ordered Hf0.25Zr0.75C in No. 221 | r2SCAN | shear modulus: 177 GPa | Young modulus: 425 GPa
ZrSnO4 in Cmmm | r2SCAN | shear modulus: 98 GPa | Young modulus: 254 GPa
Hf1 N3 Sc2 in No. 139 | r2SCAN | shear modulus: 184 GPa | Young modulus: 439 GPa
Ge1 Tc3 in No. 136 | PBEsol | shear modulus: 125 GPa | Young modulus: 327 GPa
NdCuCl4 in I41/a | r2SCAN+rVV10 | shear modulus: 19 GPa | Young modulus: 52 GPa
O8 Sn3 Zr1 in No. 18 | r2SCAN | shear modulus: 84 GPa | Young modulus: 219 GPa
Co1 Ru1 Zr2 in No. 225 | r2SCAN | shear modulus: 70 GPa | Young modulus: 183 GPa
C2 Ta1 Ti1 in No. 123 | r2SCAN | shear modulus: 229 GPa | Young modulus: 549 GPa
Fe1 Mn2 Rh4 Sb1 in No. 139 | r2SCAN | shear modulus: 75 GPa | Young modulus: 198 GPa
NbGe2 in Fddd | r2SCAN | shear modulus: 99 GPa | Young modulus: 242 GPa
Mn1 O4 Sn1 in No. 65 | r2SCAN+U | shear modulus: 110 GPa | Young modulus: 283 GPa
Al10 W3 Zn5 in No. 150 | r2SCAN+rVV10 | shear modulus: 49 GPa | Young modulus: 131 GPa
Mg9ScZr8N18 in C2/m | r2SCAN | shear modulus: 127 GPa | Young modulus: 310 GPa
Al2 O6 Te1 in No. 62 | r2SCAN | shear modulus: 87 GPa | Young modulus: 214 GPa
laitakarite (Bi4Se3) | r2SCAN+rVV10 | shear modulus: 20 GPa | Young modulus: 51 GPa
Ca2 O6 Pb1 Zr1 in No. 148 | r2SCAN | shear modulus: 55 GPa | Young modulus: 145 GPa
O16 Si1 V3 Y4 in No. 115 | r2SCAN+U | shear modulus: 51 GPa | Young modulus: 137 GPa
Se3 Sn2 in No. 166 | r2SCAN+rVV10 | shear modulus: 17 GPa | Young modulus: 44 GPa
Ba7 Ge2 S6 in No. 44 | r2SCAN | shear modulus: 19 GPa | Young modulus: 48 GPa
Ba1 Nd2 S4 in No. 62 | r2SCAN+rVV10 | shear modulus: 28 GPa | Young modulus: 69 GPa
Be4 N4 Th1 in No. 125 | r2SCAN | shear modulus: 133 GPa | Young modulus: 327 GPa
Mg3Pd2Te in I4/mmm | r2SCAN | shear modulus: 16 GPa | Young modulus: 39 GPa
SrBiCuS3 in Pnma | r2SCAN | shear modulus: 26.9 GPa | Young modulus: 68.7 GPa
Co2 Fe3 Mn3 Zr4 in No. 187 | r2SCAN | shear modulus: 79 GPa | Young modulus: 193 GPa
Al2 Sc1 Ta1 in No. 123 | r2SCAN | shear modulus: 77 GPa | Young modulus: 190 GPa
Cs1 Nb4 S4 Ta10 W12 in No. 123 | r2SCAN | shear modulus: 51 GPa | Young modulus: 134 GPa
Nb7 Ta5 in No. 65 | r2SCAN | shear modulus: 42 GPa | Young modulus: 117 GPa
Au8 Ge8 K1 Sc6 Sr1 in No. 156 | r2SCAN | shear modulus: 37 GPa | Young modulus: 96 GPa
Rh2 Sn1 Ti1 in No. 139 | r2SCAN | shear modulus: 78 GPa | Young modulus: 207 GPa
Bi2 Cs1 K2 O6 Sc1 in No. 147 | r2SCAN | shear modulus: 27 GPa | Young modulus: 65 GPa
B6 O12 Po1 in No. 148 | r2SCAN+rVV10 | shear modulus: 33 GPa | Young modulus: 84 GPa
Mg2 S3 Se5 Sn3 in No. 198 | r2SCAN+rVV10 | shear modulus: 25 GPa | Young modulus: 65 GPa